- α-Al2O3 (R-3c), Ga on Al's site next to Zr on Al's site, charge 0, spin 1/2, about C1 symmetry, nucleus: Al with 6 O at 1.82 to 1.98 Å, 3.64 Å from the atom with the most spin: PBEsol on HSE06 geometries (remark: this charge is never the stable one) aluminum-27 nuclear quadrupole coupling eQV_zz/h -3.19 MHz, spin density integrated over the atom's Voronoi cell 0.004 electrons
- wurtzite AlN (P6_3mc, no. 186), silicon–boron defect pair (Si_Al–B_Al), charge 0, spin 1/2, about C1 symmetry, nucleus: Al with 4 N at 1.89 to 1.94 Å, 3.09 Å from the atom with the most spin: r2SCAN on HSE06 geometries aluminum-27 nuclear quadrupole coupling eQV_zz/h -2.46 MHz, spin density integrated over the atom's Voronoi cell 0.017 electrons
- m-ZrO2, tantalum–aluminum defect pair (Ta_Zr–Al_Zr), charge +1, spin 1/2, about C1 symmetry, nucleus: Al with 6 O at 1.85 to 2.07 Å, part of the defect, 2.07 Å from the atom with the most spin: PBEsol on HSE06 geometries (remark: a lower, rearranged state exists; the sign means little, as η is near 1) aluminum-27 nuclear quadrupole coupling eQV_zz/h -5.18 MHz
- hafnon (HfSiO4), vacancy–aluminum defect pair (V_O–Al_Si), charge 0, spin 1/2, about Cs symmetry, nucleus: Al with 3 O at 1.72 Å, part of the defect and with the most spin: PBEsol on HSE06 geometries aluminum-27 nuclear quadrupole coupling eQV_zz/h 13.3 MHz, spin density integrated over the atom's Voronoi cell 0.388 electrons